Computed values

r2SCAN with semicore states predicts that an In atom (bonded to 5 O at 2.15 to 2.27 Å) in amorphous InGaZnO_x (In/Ga/Zn molar ratio 2/1/2) (defect-free, quenched sample 6) (remark: such values missed their lab check, which had only other elements; a learned potential made the glass) has a quadrupole coupling C_Q of ¹¹⁵In of 224 MHz.
LAK on r2SCAN geometries predicts that an In atom (bonded to 5 O at 2.06 to 2.21 Å) in amorphous In-Ga oxide (In:Ga = 1:5) (defect-free, quenched sample 5) (remark: such values missed their lab check, which had only other elements; a learned potential made the glass) has a quadrupole coupling C_Q of ¹¹⁵In of -220 MHz.
HSE06 on r2SCAN geometries predicts that an In atom (neighbours O at 2.03, 2.04, 2.06 and 2.11 Å; nearest metal In at 3.24 Å; 2.44 Å from the defect) at an O vacancy (charge +2; the missing O was bonded to 1 In and 2 Ga; nearest metals In at 2.4 Å, Ga at 2.9 Å, In at 3.3 Å, Ga at 3.4 Å and Ga at 3.5 Å) in amorphous In-Ga oxide (In:Ga = 1:1) (remark: such values missed their lab check, which had only other elements; a learned potential made the glass; includes a lasting rearrangement of the glass) has a quadrupole coupling C_Q of ¹¹⁵In of -317 MHz and a field-gradient asymmetry η of 0.31.
LAK on r2SCAN geometries gives an In atom (bonded to 6 O; 2.79 Å from the defect) at interstitial H (charge +1; as a hydroxyl; nearest metals Ga at 2.3 Å, Ga at 2.5 Å, Ga at 2.6 Å, In at 2.8 Å and In at 2.9 Å) in In-Ga-O in the amorphous phase (In:Ga at. ratio 1:2) (remark: such values missed their lab check, which had only other elements; a learned potential made the glass) a quadrupole coupling C_Q of ¹¹⁵In of -125 MHz.
HSE06 on r2SCAN geometries predicts that an In atom (bonded to 5 O and 1 H; to 6 O without the defect; 1.80 Å from the defect) at an O vacancy holding two H (charge 0; as two H on metals; the missing O was bonded to 2 In, 1 Ga and 1 Zn; nearest metals Zn at 2.1 Å, In at 2.2 Å, Ga at 2.3 Å, In at 2.4 Å and In at 3.3 Å) in amorphous In-Ga-Zn oxide (In:Ga:Zn = 1:2:1) (remark: such values missed their lab check, which had only other elements; a learned potential made the glass) has a quadrupole coupling C_Q of ¹¹⁵In of 64 MHz.
r2SCAN predicts that an In atom (bonded to 5 O; 3.32 Å from the defect) at an O vacancy holding one H (charge -1; as H on metal; the missing O was bonded to 1 In and 3 Zn; nearest metals Zn at 2.2 Å, Zn at 2.2 Å, Zn at 2.2 Å, In at 2.3 Å and Zn at 2.7 Å) in In-Zn-O in the amorphous phase (In:Zn at. ratio 1:1) (remark: such values missed their lab check, which had only other elements; a learned potential made the glass; it may ionize in a larger cell; metals trap two of the electrons, and in HSE06 such forms are almost never as stable as charge +1; the sign means little, as η is near 1) has a quadrupole coupling C_Q of ¹¹⁵In of -120 MHz and a field-gradient asymmetry η of 0.90.
r2SCAN predicts that an In atom (with a share of the trapped electrons; neighbours O at 2.20, 2.23, 2.26 and 2.45 Å; nearest metal Zn at 2.65 Å; 3.23 Å from the defect) at interstitial H (charge -1; as a hydroxyl; nearest metals Zn at 2.5 Å, Zn at 2.6 Å, In at 2.8 Å, Ga at 3.0 Å and In at 3.2 Å) in amorphous In-Ga-Zn oxide (In:Ga:Zn = 2:1:3) (remark: such values missed their lab check, which had only other elements; a learned potential made the glass; it may ionize in a larger cell; metals trap two of the electrons, and in HSE06 such forms are almost never as stable as charge +1; includes a lasting rearrangement of the glass) has a quadrupole coupling C_Q of ¹¹⁵In of -297 MHz and a field-gradient asymmetry η of 0.43.
LAK on r2SCAN geometries predicts that an In atom (bonded to 5 O at 2.07 to 2.22 Å) in amorphous In-Ga oxide (In:Ga = 2:1) (defect-free, quenched sample 3) (remark: such values missed their lab check, which had only other elements; a learned potential made the glass) has a quadrupole coupling C_Q of ¹¹⁵In of -160 MHz.
r2SCAN with semicore states gives an In atom (bonded to 6 O at 2.10 to 2.33 Å) in amorphous In-Zn oxide (In:Zn = 1:2) (defect-free, quenched sample 7) (remark: such values missed their lab check, which had only other elements; a learned potential made the glass) a quadrupole coupling C_Q of ¹¹⁵In of 244 MHz.
HSE06 on r2SCAN geometries gives an In atom (with a share of the trapped electrons; neighbours O at 2.15, 2.20, 2.22, 2.32 and 2.48 Å; nearest metal In at 2.82 Å; 3.98 Å from the defect) at interstitial H (charge -1; as a hydroxyl; nearest metals In at 2.5 Å, In at 2.6 Å, In at 2.7 Å, In at 2.8 Å and In at 2.9 Å) in amorphous-phase In2O3 (remark: such values missed their lab check, which had only other elements; a learned potential made the glass; it may ionize in a larger cell; metals trap two of the electrons, and in HSE06 such forms are almost never as stable as charge +1; includes a lasting rearrangement of the glass) a quadrupole coupling C_Q of ¹¹⁵In of 311 MHz and a field-gradient asymmetry η of 0.76.
r2SCAN gives an In atom (neighbours O at 2.04, 2.05, 2.07 and 2.14 Å; nearest metal Zn at 3.03 Å; 2.16 Å from the defect) at an O vacancy (charge +2; the missing O was bonded to 1 In, 1 Ga and 1 Zn; nearest metals In at 2.2 Å, Ga at 2.3 Å, Zn at 2.4 Å, Zn at 3.2 Å and Zn at 3.3 Å) in amorphous InGaZnO_x (In/Ga/Zn molar ratio 1/1/2) (remark: such values missed their lab check, which had only other elements; a learned potential made the glass) a quadrupole coupling C_Q of ¹¹⁵In of 350 MHz and a field-gradient asymmetry η of 0.80.
r2SCAN gives an In atom (bonded to 5 O; 2.95 Å from the defect) at an O vacancy holding one H (charge -1; as H on metal; the missing O was bonded to 3 In and 1 Zn; nearest metals In at 2.1 Å, Zn at 2.3 Å, In at 2.4 Å, In at 2.4 Å and In at 3.1 Å) in amorphous InGaZnO_x (In/Ga/Zn molar ratio 1/3/6) (remark: such values missed their lab check, which had only other elements; a learned potential made the glass; it may ionize in a larger cell; metals trap two of the electrons, and in HSE06 such forms are almost never as stable as charge +1) a quadrupole coupling C_Q of ¹¹⁵In of 156 MHz and a field-gradient asymmetry η of 0.86.
LAK on r2SCAN geometries predicts that an In atom (bonded to 6 O at 2.10 to 2.58 Å) in amorphous InGaZnO_x (In/Ga/Zn molar ratio 4/1/1) (defect-free, quenched sample 6) (remark: such values missed their lab check, which had only other elements; a learned potential made the glass) has a quadrupole coupling C_Q of ¹¹⁵In of 256 MHz.
LAK on r2SCAN geometries predicts that an In atom (bonded to 5 O; 3.36 Å from the defect) at an O vacancy (charge 0; the missing O was bonded to 3 In; nearest metals In at 1.3 Å, In at 1.7 Å, In at 3.4 Å, Zn at 3.5 Å and In at 3.5 Å) in In-Zn-O in the amorphous phase (In:Zn at. ratio 2:1) (remark: such values missed their lab check, which had only other elements; a learned potential made the glass; the structure isn't a minimum in HSE06; it may ionize in a larger cell; includes a lasting rearrangement of the glass) has a quadrupole coupling C_Q of ¹¹⁵In of -201 MHz.
HSE06 on r2SCAN geometries predicts that an In atom (bonded to 4 O; to 5 O without the defect; 1.93 Å from the defect) at an O vacancy (charge 0; the missing O was bonded to 2 In and 1 Zn; nearest metals Zn at 1.2 Å, In at 1.9 Å, In at 2.1 Å, Zn at 3.2 Å and Zn at 3.4 Å) in In-Zn-O in the amorphous phase (In:Zn at. ratio 1:3) (remark: such values missed their lab check, which had only other elements; a learned potential made the glass) has a quadrupole coupling C_Q of ¹¹⁵In of -322 MHz.
LAK on r2SCAN geometries predicts that an In atom (bonded to 6 O; 3.31 Å from the defect) at interstitial H (charge -1; as a hydroxyl; nearest metals In at 2.5 Å, In at 2.5 Å, In at 2.8 Å, In at 3.0 Å and In at 3.3 Å) in amorphous In-Ga oxide (In:Ga = 3:1) (remark: such values missed their lab check, which had only other elements; a learned potential made the glass; it may ionize in a larger cell; metals trap two of the electrons, and in HSE06 such forms are almost never as stable as charge +1; includes a lasting rearrangement of the glass) has a quadrupole coupling C_Q of ¹¹⁵In of 157 MHz.